DFT results

1. HfO2(-111) (monoclinic, clean surface), N atom (in C6H18N3Sn; bonded to 2 C and Sn, and to Hf of the surface; one of 2 alike) of the adsorbed product of the step Sn(NMe2)4 → Sn(NMe2)3* + NMe2*, surface coverage 0.76 nm⁻²: HSE06 ΔSCF on r²SCAN+rVV10 geometries (remark: its lab check passed, but had no case like this; the product may have lower forms) binding energy E_b of the nitrogen 1s level with respect to the vacuum level of the surface without adsorbates (calibrated to one measured line) 404.12 eV